Q: What does optB86b-vdW give for Sn3Ge2 (Imma) (remark: doubtful: it includes the strain energy of another functional's geometry)?
A: The formation energy is 0.05 eV atom⁻¹.

Q: What does PET-OMat-S (machine-learned potential) give for InGaAl3Sb5 (Imm2, orthorhombic)?
A: The formation energy is -0.13 eV atom⁻¹.

Q: What does MACE-MPA-0 (machine-learned potential) give for Zr2S3 (R-3, rhombohedral)?
A: The formation energy is -1.58 eV atom⁻¹.

Task: estimate the MACE-MPA-0 (machine-learned potential) result for Nb6SeS3 (Amm2, orthorhombic) (remark: doubtful: it includes the strain energy of another functional's geometry).
Answer: formation energy -0.74 eV atom⁻¹

Q: What does MS-PBEl give for B19′ TiPd (remark: doubtful: it includes the strain energy of another functional's geometry)?
A: The formation energy is -0.62 eV atom⁻¹.

Task: estimate the DFT (LDA) result for Ti6CuTeSe (P-6, hexagonal) (remark: doubtful: it includes the strain energy of another functional's geometry).
Answer: formation energy -0.51 eV atom⁻¹

Task: estimate the MACE-MPA-0 (machine-learned potential) result for Sc2Co3Cu4 (Fmmm, orthorhombic).
Answer: formation energy -0.22 eV atom⁻¹

Q: What does DFT-PBEsol give for ZrTi2Pd3GeSi2 (Cm, monoclinic)?
A: The formation energy is -0.73 eV atom⁻¹.